DFT results

* monoclinic InAl2P2As(0 1 0) slab (Cm), 4.0-Å-thick slab: PBEsol surface energy 0.68 J/m2
* monoclinic BaFeN3(0 1 0) slab (C2/m), 8.9-Å-thick slab: r2SCAN (remark: doubtful: the k-mesh, or the interpolation on it, may be too coarse) work function 2.42 eV
* trigonal MgBeZn2Te4(11-20) slab (P3m1), 6.4-Å-thick slab: MACE-MPA-0 (machine-learned potential) surface energy 0.19 J/m2
* LiBC (P63/mmc), (11-20) surface, 4.1 Å film: PBEsol ionization energy 4.05 eV
* VCrRu10 (P1): optB88-vdW (remark: doubtful: it includes the strain energy of another functional's geometry) energy of mixing from CrRu5 and VRu5 in the Cm structure -0.158 meV/atom
* Pt4Ni5 (I4/mmm), (100) surface, 15.6 Å film: r2SCAN surface energy 2.23 J/m2
* tetragonal Ni4Te3SO4 (I4mm): r2SCAN (remark: doubtful: it includes the strain energy of another functional's geometry) energy of formation -0.47 eV/atom
* Nb3Si2 (P4/mbm), Cd substituting for Nb (4-fold site), 1 in 18: r2SCAN density of states within about 0.4 eV of the Fermi level 0.464 states/eV per atom
* SrWO4, (010) film, about 12 Å thick (on the ordered crystal's own axes): HISS calculated band gap 6.17 eV
* trigonal silver antimony telluride (P-3m1): LDA density of states within about 0.4 eV of the Fermi level 0.489 states/eV per atom
* chalcopyrite AgAlSe2 (I-42d), Ge substituting for Al, 1 in 10: r2SCAN net spin moment of the cell 1 μB, largest spin moment on one atom 0.153 μB
* cubic LaScNi4 (F-43m), Zr at the Sc position, 1 out of 4: r2SCAN lattice constant a 7.097 Å, mean distance from the doped site to its 16 nearest neighbours 2.967 Å, change in volume per atom 0.283 %
* Sr3MgIn (C2/c), Sn substituting for In, 1 in 6: PET-MAD-S 1.6 (machine-learned potential) substitution energy -0.54 eV
* triclinic iron dititanate (P-1), S at the O position (next to 2 Fe and 2 Ti), 1 out of 20: CAM-B3LYP (remark: doubtful) calculated widest gap near the Fermi level 4.903 eV
* orthorhombic RaSr3S4 (Cmmm), neutral Ra vacancy, 32-atom supercell: r2SCAN+D4 net spin moment of the cell 1.973 μB, largest spin moment on one atom 0.252 μB
* monoclinic Pb4Sn2Te5Se (C2/m): PBEsol energy of formation -0.36 eV/atom
* Fe5Pt5Pd2, (100) film, around 12 Å in thickness, indices relative to the ordered structure's axes, outermost Fe exchanged for Mn: r2SCAN net moment 1.62 μB/atom
* tetragonal Ti2MoAl(1 1 0) slab (P4/mmm), 6.8-Å-thick slab: rev-vdW-DF2 density of states within about 0.2 eV of the Fermi level 1.161 states/eV per atom
* monoclinic Hf2Ni2Zn3(1 0 0) slab (C2/m), 4.1-Å-thick slab: HSE06 density of states within about 0.2 eV of the Fermi level 0.487 states/eV per atom
* trigonal YAgSe2(10-10) slab (P-3m1), 13.9-Å-thick slab: r2SCAN ionization energy 5.40 eV
* monoclinic Tl4ZrTe4 (C2/m): PBEsol volume 32.2 Å³/atom
* tetragonal SrCuAs (I4_1md), Ag at the Sr position, 1 out of 10: r2SCAN+SOC (remark: doubtful: it includes the strain energy of another functional's geometry) substitution energy 3.40 eV
* In2MnTeO8 (Cmmm), (100) surface, 9.9 Å film: HISS largest spin moment on one atom 3.209 μB
* orthorhombic Ba2Se3(0 1 0) slab (Cmc2_1), 17.6-Å-thick slab: HSE12 electron affinity 2.18 eV
* trigonal InSnSe3 (P-31m), sheet, 2 ML: LDA ionization energy 5.82 eV
* trigonal GaAlBP3 (P3m1), neutral P vacancy (site 1 of 6), 48-atom cell, chemical potentials of the pure elements: r2SCAN defect formation energy 3.57 eV
* hexagonal Ca2YGa6(10-10) slab (P6/mmm), 19.0-Å-thick slab: HSE12s work function 4.16 eV
* tetragonal HfIrRhSn (I-4m2), Ta at the Hf position, 1 out of 8: HSEsol density of states within about 0.4 eV of the Fermi level 0.275 states/eV per atom
* cubic Ba2MgSeO6 (Fm-3m): HSE06 calculated band gap 2.89 eV
* SnGe2C (P-6m2), neutral Ge vacancy (next to 1 C), 32-atom cell: r2SCAN (remark: doubtful: the moment doesn't fit the electron count, so bands are partly filled on this k-mesh) net spin moment of the cell 0.931 μB, largest spin moment on one atom 0.476 μB
* monoclinic CaPdGe (P2_1/c): PET-MAD-S 1.6 (machine-learned potential) volume 20.5 Å³/atom
* Ba2TiMnSe6, (10-10) film, ~12 Å thick, outermost Se replaced by S: PBEsol net moment 0.28 μB/atom